Relaxed structures from a DFT study of an As vacancy near the interface of Al2O3 on Ga-terminated GaAs(001)

They can include metastable forms and reference structures, such as a clean host or a free molecule. Learned potentials proposed many of the starting structures, and made any amorphous part.

A periodic cell (Al56As47Ga56H2O95, net moment 1 μB), relaxed in r2SCAN:
256
Lattice="11.3358 0 0 0 11.3358 0 -0.0466 0.1965 31.2178" pbc="T T T"
Ga 8.659 8.7 0.17
Ga 2.584 8.834 0.243
Ga 8.163 2.746 0.289
O 1.73 4.095 0.255
Ga 5.788 5.521 0.348
Ga 0.127 11.267 0.315
Ga 5.266 0.483 0.486
Ga 2.863 2.909 0.975
As 9.803 4.312 1.399
As 1.251 7.177 1.483
As 7.047 7.292 1.499
As 4.09 10.084 1.714
As 9.873 10.085 1.739
As 1.321 1.357 1.911
As 6.94 1.478 1.892
As 4.345 4.463 1.961
Ga 8.439 5.767 2.924
Ga 11.207 2.991 2.995
Ga 2.671 5.865 3.044
Ga 5.589 8.634 3.012
Ga 11.274 8.563 3.051
Ga 8.426 0.068 3.206
Ga 2.76 0.038 3.298
Ga 5.675 2.995 3.338
As 9.817 7.164 4.447
As 9.815 1.601 4.508
As 1.292 4.386 4.457
As 4.129 7.264 4.465
As 6.96 9.998 4.54
As 4.163 1.547 4.614
As 7.101 4.473 4.571
As 1.286 9.961 4.584
Ga 11.22 0.139 5.912
Ga 2.694 2.984 5.94
Ga 5.553 5.846 5.895
Ga 11.225 5.788 5.907
Ga 8.406 8.58 5.908
Ga 5.574 0.118 5.988
Ga 8.44 2.999 5.975
Ga 2.742 8.614 5.975
As 4.137 4.418 7.313
As 9.802 10.049 7.314
As 1.28 1.552 7.356
As 6.996 1.572 7.352
As 9.828 4.409 7.389
As 1.295 7.208 7.352
As 6.956 7.233 7.355
As 4.117 10.063 7.387
Ga 8.415 0.146 8.748
Ga 5.537 2.986 8.733
Ga 2.675 0.133 8.8
Ga 11.206 2.961 8.79
Ga 2.719 5.808 8.752
Ga 8.373 5.825 8.776
Ga 5.555 8.668 8.776
Ga 11.217 8.655 8.76
As 1.296 4.395 10.148
As 9.786 1.546 10.217
As 4.128 1.562 10.151
As 6.951 4.392 10.17
As 4.102 7.271 10.166
As 9.782 7.268 10.183
As 6.991 10.094 10.159
As 1.217 10.086 10.254
Ga 2.674 2.95 11.54
Ga 5.511 5.828 11.535
Ga 11.222 5.83 11.546
Ga 5.617 0.21 11.558
Ga 8.341 2.957 11.612
Ga 2.659 8.646 11.619
Ga 8.41 8.739 11.614
Ga 11.106 0.144 11.757
As 4.035 4.435 12.889
As 9.825 4.392 12.931
As 6.996 7.242 12.937
As 4.149 10.161 12.947
As 1.308 1.587 13.04
As 1.227 7.225 13.04
As 6.9 1.621 13.077
As 9.595 10.136 13.242
Ga 5.225 8.367 14.104
Ga 8.434 5.808 14.322
Ga 11.212 3.034 14.426
Ga 5.395 3.109 14.363
Ga 2.606 5.68 14.394
Ga 2.835 0.264 14.454
Ga 11.161 8.678 14.472
Ga 7.995 0.198 14.832
As 6.947 4.488 15.645
As 4.067 7.082 15.741
As 1.493 10.033 15.711
As 9.82 1.581 15.787
As 9.775 7.15 15.836
As 4.141 1.727 15.941
As 1.247 4.366 15.99
Ga 6.217 0.534 16.8
Ga 0.114 0.223 16.951
Ga 8.335 3.068 16.999
Ga 5.718 5.951 17.151
Ga 2.655 8.4 17.21
Ga 0.034 6.071 17.387
Ga 2.353 2.708 17.541
Ga 8.352 8.287 17.535
O 0.97 7.7 17.848
O 7.11 1.906 17.91
O 6.677 7.353 18.013
O 1.264 1.242 18.15
O 5.236 11.046 18.077
H 4.968 5.013 18.177
O 8.983 4.106 18.284
O 10.97 10.528 18.405
O 3.854 8.452 18.57
O 9.718 7.992 18.879
Al 0.086 8.859 18.909
O 2.812 3.768 19.035
O -0.028 5.18 19.006
O 1.71 9.87 19.534
Al 7.346 2.192 19.648
Al 0.897 11.447 19.575
Al 5.229 0.277 19.659
Al 10.027 3.909 19.658
Al 6.217 7.605 19.737
Al 3.301 9.317 19.944
Al 4.409 3.642 20.035
O 9.044 2.253 20.138
O 6.358 3.687 20.128
Al 1.369 4.699 20.069
O 6.846 0.542 20.29
O 4.433 1.854 20.319
O 0.304 3.11 20.296
O 5.28 6.255 20.427
O 1.995 6.453 20.371
O 7.711 6.842 20.385
Al 9.231 7.681 20.59
O 6.187 9.175 20.589
O 11.274 8.477 20.714
Al 7.262 5.177 20.833
O 4.109 10.741 20.759
O 10.847 11.311 20.808
O 1.832 0.944 20.986
O 9.085 4.745 20.97
Al 3.637 6.472 21.052
O 8.827 9.314 21.21
Al 9.691 1.191 21.323
O 3.453 4.539 21.268
O 3.749 8.266 21.271
Al 7.399 10.412 21.273
Al 3.491 0.91 21.525
Al 0.658 6.953 21.493
Al 0.911 2.269 21.706
O 0.41 5.159 21.721
Al 10.469 9.818 21.662
O 9.998 7.003 22.144
O 8.542 0.276 22.215
Al 5.099 9.103 22.208
Al 10.048 5.155 22.462
O 10.734 1.898 22.593
O 6.841 5.163 22.564
O 2.107 2.861 22.845
O 3.578 6.406 22.95
O 6.465 10.269 22.864
Al 3.067 4.454 23.049
O 1.11 7.618 23.078
O 6.086 7.783 23.063
O 4.04 0.741 23.216
O 6.697 2.071 23.256
Al 5.457 6.088 23.344
O 9.041 3.823 23.433
O 10.827 9.729 23.37
Al 7.25 3.75 23.559
O 4.724 4.295 23.635
O 3.77 9.335 23.56
Al 7.681 0.327 23.776
Al 2.727 7.822 23.79
Al 10.712 7.514 23.879
Al 9.876 2.421 24.057
O 10.723 5.734 24.095
Al 7.177 8.816 24.095
O 1.558 0.701 24.244
Al 5.31 1.543 24.192
Al 3.116 10.851 24.361
O 8.292 10.149 24.538
Al 0.444 10.694 24.513
Al 1.593 2.6 24.623
O 2.141 4.432 24.627
O 8.832 7.766 24.701
O 8.786 1.353 24.874
O 11.203 3.037 25.01
O 1.82 9.704 25.031
O 5.308 6.231 25.097
O 6.438 0.473 25.195
O 6.822 4.152 25.211
O 4.634 2.576 25.437
Al 5.015 4.389 25.426
Al 10.903 4.743 25.483
O 2.395 7.167 25.503
Al 9.544 9.365 25.489
O 11.078 8.153 25.586
O 6.145 8.92 25.622
O 4.026 11.372 25.824
O 10.65 10.776 25.85
Al 2.299 5.444 26.076
Al 1.394 8.462 26.225
Al 5.864 7.3 26.342
Al 5.667 10.499 26.346
Al 7.799 1.141 26.439
O 2.041 2.264 26.39
O 9.415 5.099 26.386
Al 8.978 7.089 26.521
Al 3.704 1.668 26.568
Al 7.619 4.548 26.747
O 3.806 4.813 26.704
O 0.674 5.198 26.794
O 7.357 6.483 26.824
O 7.948 2.764 27.079
O 8.913 8.908 27.088
O 4.635 7.219 27.6
Al 10.552 11.076 27.579
O 6.691 11.468 27.608
O 9.084 0.666 27.836
Al 0.88 2.293 27.784
O 2.1 9.007 27.771
O 4.814 9.837 27.814
O 6.09 4.508 27.854
O 0.713 0.549 28.048
O 10.69 3.147 28.023
O 9.948 6.908 28.021
Al 10.401 5.166 28.145
O 4.366 1.643 28.179
Al 4.545 5.525 28.295
Al 3.757 8.524 28.397
Al 9.034 2.637 28.469
O 11.021 9.694 28.542
O 8.66 4.5 28.809
Al 9.668 8.544 28.777
Al 4.846 11.293 28.767
Al 1.438 10.349 28.933
O 1.89 2.85 29.118
O 3.06 5.404 29.147
Al 7.705 11.444 29.224
Al 6.984 4.866 29.335
O 3.041 11.289 29.3
Al 3.163 1.721 29.513
O 0.114 5.356 29.606
O 8.423 9.826 29.712
Al 1.73 4.587 29.798
O 5.716 6.053 29.753
O 8.288 1.837 29.91
O 3.54 8.502 30.081
O 6.016 11.441 30.086
H 10.774 0.962 30.391
O 9.784 7.725 30.489
O 1.184 10.156 30.72
O 3.955 1.99 31.041
O 6.901 4.231 30.966
Ga 10.864 6.266 31.159

A periodic cell (Al56As47Ga56H2O95, charge +2, net moment 1 μB), relaxed in r2SCAN:
256
Lattice="11.3358 0 0 0 11.3358 0 -0.0466 0.1965 31.2178" pbc="T T T"
Ga 8.676 8.72 0.193
Ga 2.579 8.826 0.248
Ga 8.167 2.753 0.273
O 1.751 4.109 0.275
Ga 5.796 5.522 0.347
Ga 0.145 11.263 0.335
Ga 5.275 0.481 0.499
Ga 2.884 2.921 0.996
As 9.837 4.291 1.399
As 1.288 7.15 1.494
As 7.091 7.27 1.506
As 4.129 10.052 1.715
As 9.927 10.064 1.768
As 1.372 1.335 1.928
As 6.991 1.453 1.887
As 4.396 4.444 1.983
Ga 8.496 5.744 2.925
Ga 11.26 2.97 2.997
Ga 5.65 8.611 3.016
Ga 2.732 5.849 3.058
Ga 0.005 8.539 3.065
Ga 8.491 0.055 3.214
Ga 5.746 2.969 3.339
Ga 2.828 11.35 3.303
As 9.905 1.561 4.53
As 1.381 4.34 4.467
As 9.903 7.12 4.456
As 4.226 7.219 4.487
As 7.057 9.956 4.549
As 4.261 1.5 4.622
As 7.19 4.429 4.582
As 1.382 9.92 4.6
Ga -0.005 0.098 5.923
Ga 2.805 2.937 5.94
Ga -0.004 5.749 5.904
Ga 5.664 5.796 5.914
Ga 8.519 8.538 5.913
Ga 5.696 0.081 5.986
Ga 8.543 2.962 5.983
Ga 2.859 8.58 5.983
As 4.272 4.334 7.341
As 9.945 9.983 7.337
As 1.426 1.489 7.375
As 7.123 1.522 7.375
As 9.964 4.35 7.396
As 1.437 7.139 7.357
As 7.101 7.167 7.376
As 4.278 10.004 7.394
Ga 8.561 0.092 8.736
Ga 2.87 0.083 8.797
Ga 0.022 2.909 8.784
Ga 5.687 2.919 8.784
Ga 2.86 5.731 8.752
Ga 8.538 5.763 8.788
Ga 0.063 8.593 8.766
Ga 5.709 8.598 8.784
As 4.297 1.475 10.24
As 9.969 1.468 10.203
As 1.462 4.315 10.179
As 7.117 4.345 10.212
As 4.27 7.164 10.172
As 10 7.172 10.204
As 7.162 10.023 10.162
As 1.495 9.98 10.25
Ga 0.081 0.087 11.633
Ga 2.837 2.896 11.598
Ga 8.527 2.882 11.583
Ga 0.105 5.752 11.609
Ga 5.677 5.781 11.586
Ga 8.641 8.685 11.556
Ga 5.797 11.405 11.623
Ga 2.89 8.502 11.67
As 10.014 4.288 12.94
As 7.212 7.23 12.913
As 4.233 4.366 12.983
As 1.508 1.474 13.083
As 7.144 1.5 13.067
As 4.423 9.886 13.065
As 10.026 10.013 13.062
As 1.497 7.11 13.171
Ga 5.597 2.924 14.349
Ga 8.586 5.706 14.274
Ga 3.02 11.377 14.444
Ga 0.067 2.968 14.458
Ga 0.009 8.538 14.522
Ga 8.549 11.378 14.477
Ga 2.812 5.536 14.577
As 5.963 8.542 14.581
As 6.909 4.551 15.585
As 9.935 1.58 15.812
As 1.63 9.92 15.797
As 4.22 1.576 15.878
H 3.962 6.249 15.897
As 9.852 7.053 15.859
As 1.406 4.266 16.09
Ga 7.327 10.078 16.082
Ga 5.599 6.588 16.232
Ga 8.218 2.996 16.898
Ga 0.259 0.212 16.995
Ga 5.882 0.39 17.273
Ga 0.146 6.005 17.388
Ga 8.145 8.149 17.409
Ga 2.591 2.562 17.573
O 6.486 7.191 17.778
O 7.011 1.846 17.856
Ga 2.426 8.81 17.885
O 0.834 7.729 17.983
O 1.355 1.212 18.21
O 11.176 10.411 18.435
O 8.688 3.779 18.463
O 4.155 8.397 18.473
O 3.433 3.691 18.681
O 4.714 11.346 18.686
O 9.364 7.957 18.898
Al 10.988 8.724 18.876
O 11.216 5.146 18.998
O 2.322 10.039 19.33
Al 5.697 7.573 19.423
Al 7.508 2.451 19.488
Al 1.074 11.315 19.618
Al 9.975 3.913 19.704
Al 4.125 9.78 19.732
Al 5.152 0.849 20.147
O 6.346 3.783 20.052
Al 4.397 3.996 20.102
O 4.787 6.013 20.107
O 6.042 9.345 20.147
O 6.874 0.789 20.278
O 9.093 2.348 20.303
Al 1.18 4.883 20.335
O 7.228 6.892 20.285
O 0.321 3.231 20.389
O 1.751 6.678 20.366
Al 8.761 7.675 20.598
O 11.228 8.675 20.641
Al 7.186 5.197 20.776
O 10.823 11.319 20.767
O 4.335 2.243 20.853
O 8.99 4.957 20.874
O 1.805 0.896 21.042
Al 3.393 6.716 20.988
O 3.917 8.425 21.064
O 8.633 9.362 21.09
Al 7.236 10.491 21.118
O 2.904 4.606 21.163
O 4.271 11 21.19
Al 9.671 1.164 21.362
Al 0.44 7.167 21.493
Al 10.268 9.868 21.631
Al 0.85 2.224 21.705
O 0.196 5.361 21.763
Al 3.337 1.155 21.873
O 9.779 7.168 22.071
O 8.512 0.226 22.194
Al 4.896 9.296 22.309
O 6.697 5.222 22.488
Al 9.865 5.3 22.462
O 10.697 1.883 22.622
O 2.11 2.751 22.849
O 3.444 6.551 22.847
O 6.394 10.309 22.765
Al 2.889 4.487 22.988
O 5.96 7.88 23.001
O 0.945 7.716 23.089
O 6.599 2.1 23.24
O 8.931 3.868 23.316
Al 5.314 6.193 23.288
O 10.664 9.728 23.349
O 3.921 0.79 23.488
Al 7.137 3.793 23.49
O 4.558 4.392 23.536
O 3.591 9.381 23.597
Al 7.602 0.357 23.734
Al 2.553 7.881 23.831
Al 10.541 7.653 23.898
Al 9.78 2.487 24.02
O 10.521 5.857 24.076
Al 7.08 8.852 24.072
O 1.412 0.709 24.301
Al 5.269 1.594 24.274
O 8.167 10.195 24.544
Al 0.295 10.691 24.511
Al 2.984 10.889 24.511
Al 1.484 2.6 24.646
O 1.989 4.472 24.559
O 8.701 7.83 24.688
O 8.698 1.401 24.822
O 11.099 3.122 24.962
O 5.191 6.298 25.034
O 6.715 4.213 25.136
O 1.672 9.718 25.083
O 6.362 0.495 25.197
Al 4.904 4.459 25.352
Al 10.796 4.829 25.441
O 4.576 2.654 25.466
O 2.254 7.191 25.5
Al 9.381 9.413 25.545
O 10.934 8.195 25.621
O 6.031 8.958 25.587
O 10.508 10.806 25.849
Al 2.191 5.463 26.049
O 3.928 11.396 25.961
Al 5.769 7.334 26.31
Al 1.258 8.471 26.284
Al 7.746 1.159 26.422
O 1.975 2.327 26.397
O 9.312 5.135 26.359
Al 5.601 10.524 26.379
Al 8.884 7.1 26.536
Al 3.652 1.742 26.614
O 3.717 4.861 26.644
Al 7.518 4.57 26.694
O 0.568 5.253 26.758
O 7.252 6.499 26.772
O 7.886 2.796 27.03
O 8.781 8.907 27.124
O 4.566 7.226 27.582
Al 10.501 11.11 27.581
O 6.652 11.49 27.601
O 9.034 0.704 27.815
Al 0.827 2.308 27.812
O 6.021 4.517 27.827
O 2.053 9.008 27.791
O 4.796 9.834 27.855
O 0.671 0.56 28.038
O 10.638 3.169 28.004
O 9.867 6.917 28.028
Al 10.34 5.176 28.148
O 4.321 1.684 28.219
Al 4.485 5.534 28.273
Al 8.973 2.663 28.435
Al 3.717 8.529 28.409
O 10.97 9.697 28.501
O 8.608 4.506 28.796
Al 9.611 8.558 28.789
Al 4.791 11.311 28.783
Al 1.395 10.356 28.934
O 2.993 5.396 29.102
O 1.834 2.844 29.151
Al 7.664 11.461 29.226
Al 6.926 4.849 29.316
O 2.994 11.302 29.31
Al 3.121 1.731 29.553
O 0.075 5.354 29.606
O 5.66 6.032 29.75
O 8.41 9.854 29.737
Al 1.693 4.587 29.814
O 8.255 1.855 29.888
O 3.529 8.484 30.092
O 5.987 11.455 30.082
H 10.78 0.973 30.427
O 9.789 7.745 30.497
O 1.158 10.129 30.717
O 6.895 4.233 30.959
O 3.951 1.983 31.065
Ga 10.856 6.28 31.164

A periodic cell (Al56As47Ga56H2O95, charge +1), relaxed in r2SCAN:
256
Lattice="11.3358 0 0 0 11.3358 0 -0.0466 0.1965 31.2178" pbc="T T T"
Ga 8.678 8.717 0.192
Ga 2.58 8.825 0.245
Ga 8.17 2.753 0.274
O 1.752 4.104 0.268
Ga 5.799 5.519 0.348
Ga 0.147 11.262 0.336
Ga 5.276 0.479 0.498
Ga 2.884 2.919 0.996
As 9.84 4.289 1.4
As 1.29 7.148 1.493
As 7.094 7.268 1.507
As 4.131 10.049 1.713
As 9.929 10.061 1.767
As 1.374 1.333 1.93
As 6.992 1.45 1.886
As 4.397 4.441 1.982
Ga 8.5 5.741 2.932
Ga 11.261 2.966 3.006
Ga 5.652 8.609 3.021
Ga 2.735 5.846 3.064
Ga 0.006 8.535 3.071
Ga 8.492 0.051 3.217
Ga 5.746 2.965 3.343
Ga 2.831 11.347 3.307
As 9.905 1.556 4.534
As 1.383 4.336 4.472
As 9.907 7.115 4.461
As 4.229 7.216 4.491
As 4.262 1.496 4.626
As 7.191 4.424 4.585
As 1.385 9.916 4.604
As 7.06 9.952 4.552
Ga -0.002 0.094 5.933
Ga -0.001 5.744 5.917
Ga 5.667 5.792 5.925
Ga 8.52 8.533 5.924
Ga 5.698 0.077 5.996
Ga 2.807 2.933 5.952
Ga 8.543 2.956 5.993
Ga 2.861 8.575 5.992
As 4.275 4.331 7.348
As 9.946 9.977 7.343
As 1.427 1.483 7.384
As 7.123 1.518 7.384
As 9.964 4.343 7.402
As 1.44 7.136 7.365
As 7.104 7.162 7.386
As 4.281 9.998 7.399
Ga 8.56 0.083 8.749
Ga 2.875 0.075 8.808
Ga 0.019 2.901 8.799
Ga 5.687 2.917 8.8
Ga 2.865 5.728 8.767
Ga 8.54 5.753 8.804
Ga 0.065 8.589 8.779
Ga 5.711 8.595 8.799
As 4.299 1.468 10.249
As 9.964 1.458 10.214
As 1.463 4.31 10.184
As 7.118 4.339 10.229
As 4.274 7.162 10.186
As 10.001 7.167 10.21
As 7.162 10.018 10.175
As 1.5 9.976 10.258
Ga 0.084 0.078 11.648
Ga 2.837 2.89 11.607
Ga 8.512 2.853 11.607
Ga 0.108 5.745 11.619
Ga 5.682 5.784 11.608
Ga 8.645 8.677 11.57
Ga 5.795 11.399 11.646
Ga 2.891 8.5 11.691
As 10.008 4.274 12.931
As 7.215 7.237 12.937
As 4.237 4.356 12.983
As 1.506 1.471 13.091
As 7.141 1.474 13.105
As 4.421 9.886 13.089
As 10.032 10.005 13.07
As 1.499 7.1 13.18
Ga 8.596 5.687 14.277
Ga 5.574 2.909 14.367
Ga 0.063 2.973 14.467
Ga -0.005 8.509 14.534
Ga 8.545 11.317 14.52
Ga 3.026 11.399 14.469
Ga 2.826 5.531 14.588
As 5.994 8.584 14.604
As 6.903 4.545 15.578
As 9.926 1.578 15.806
As 1.62 9.919 15.789
As 4.207 1.588 15.919
H 3.968 6.256 15.859
As 9.849 7.013 15.87
As 1.404 4.272 16.091
Ga 5.62 6.607 16.209
Ga 7.326 10.107 16.194
Ga 8.19 2.98 16.899
Ga 0.248 0.215 16.991
Ga 5.856 0.351 17.243
Ga 0.149 5.989 17.368
Ga 8.191 8.161 17.362
Ga 2.576 2.585 17.548
O 6.496 7.192 17.765
O 6.975 1.859 17.866
Ga 2.428 8.81 17.867
O 0.845 7.72 17.976
O 1.341 1.217 18.208
O 11.171 10.408 18.433
O 8.678 3.77 18.462
O 4.154 8.393 18.483
O 3.358 3.72 18.71
O 4.687 11.327 18.692
O 9.386 7.943 18.894
Al 11.001 8.716 18.865
O 11.214 5.136 18.991
O 2.308 10.035 19.323
Al 5.708 7.572 19.393
Al 7.499 2.458 19.479
Al 1.071 11.32 19.602
Al 9.969 3.914 19.696
Al 4.103 9.78 19.73
Al 5.151 0.842 20.125
O 6.334 3.79 20.053
Al 4.383 3.996 20.095
O 4.792 6.028 20.111
O 6.013 9.331 20.201
O 6.871 0.781 20.283
O 9.077 2.358 20.315
Al 1.186 4.873 20.315
O 7.232 6.897 20.277
O 0.312 3.225 20.392
O 1.753 6.669 20.354
Al 8.769 7.676 20.577
O 11.238 8.677 20.637
O 4.334 2.239 20.837
Al 7.179 5.205 20.766
O 10.821 11.326 20.763
O 8.986 4.962 20.87
O 1.804 0.892 21.044
Al 3.391 6.726 20.979
O 3.86 8.442 21.079
O 8.635 9.364 21.081
Al 7.236 10.493 21.12
O 2.909 4.609 21.171
O 4.272 11.002 21.197
Al 9.667 1.167 21.358
Al 0.448 7.165 21.479
Al 10.273 9.867 21.617
Al 0.848 2.221 21.702
O 0.202 5.361 21.753
Al 3.344 1.147 21.858
O 9.784 7.173 22.065
O 8.514 0.227 22.197
Al 4.9 9.304 22.275
Al 9.871 5.305 22.448
O 6.695 5.228 22.484
O 10.696 1.878 22.625
O 3.447 6.551 22.846
O 6.4 10.313 22.775
O 2.097 2.763 22.851
Al 2.886 4.493 22.985
O 5.956 7.886 22.994
O 0.95 7.719 23.079
O 6.603 2.108 23.239
O 8.935 3.875 23.315
Al 5.312 6.2 23.278
O 10.662 9.729 23.342
O 3.917 0.809 23.485
Al 7.142 3.802 23.482
O 4.555 4.392 23.539
O 3.604 9.392 23.596
Al 7.601 0.362 23.73
Al 2.562 7.891 23.813
Al 10.544 7.658 23.881
Al 9.779 2.49 24.015
O 10.523 5.862 24.068
Al 7.07 8.868 24.058
O 1.411 0.714 24.3
Al 5.269 1.608 24.266
Al 0.294 10.696 24.499
Al 2.987 10.895 24.5
Al 1.481 2.605 24.638
O 1.986 4.48 24.559
O 8.164 10.204 24.552
O 8.702 7.837 24.683
O 8.697 1.407 24.822
O 11.097 3.125 24.962
O 5.198 6.301 25.029
O 6.719 4.217 25.132
O 1.672 9.724 25.071
O 6.358 0.505 25.195
Al 4.907 4.465 25.346
Al 10.802 4.835 25.431
O 4.583 2.66 25.47
O 2.261 7.199 25.49
Al 9.383 9.415 25.534
O 10.936 8.195 25.612
O 6.031 8.964 25.584
O 10.512 10.807 25.842
Al 2.194 5.473 26.041
O 3.925 11.4 25.958
Al 5.774 7.338 26.303
Al 1.261 8.476 26.268
Al 7.744 1.163 26.416
O 1.976 2.332 26.392
O 9.317 5.138 26.354
Al 5.598 10.53 26.37
Al 8.89 7.106 26.525
Al 3.652 1.745 26.608
O 3.719 4.871 26.64
Al 7.522 4.575 26.688
O 0.57 5.26 26.753
O 7.258 6.504 26.767
O 7.886 2.799 27.029
O 8.788 8.913 27.119
O 4.572 7.231 27.578
Al 10.501 11.109 27.573
O 6.648 11.496 27.599
O 9.033 0.703 27.811
Al 0.828 2.31 27.803
O 6.025 4.524 27.823
O 2.053 9.012 27.779
O 4.796 9.839 27.849
O 0.67 0.562 28.032
O 10.64 3.17 28
O 9.87 6.921 28.021
Al 10.345 5.181 28.139
O 4.322 1.691 28.214
Al 4.489 5.539 28.268
Al 8.975 2.667 28.432
Al 3.717 8.535 28.399
O 10.971 9.701 28.501
O 8.611 4.51 28.792
Al 9.612 8.56 28.784
Al 4.799 11.318 28.774
Al 1.396 10.357 28.928
O 1.835 2.844 29.144
O 3 5.393 29.102
Al 7.667 11.464 29.222
Al 6.93 4.853 29.313
O 2.996 11.304 29.3
Al 3.122 1.731 29.548
O 0.079 5.356 29.6
O 5.664 6.034 29.749
O 8.411 9.855 29.734
Al 1.695 4.587 29.809
O 8.259 1.856 29.885
O 3.521 8.484 30.081
O 5.989 11.458 30.078
H 10.783 0.971 30.425
O 9.79 7.744 30.492
O 1.162 10.131 30.712
O 6.898 4.23 30.954
O 3.95 1.981 31.061
Ga 10.859 6.278 31.162
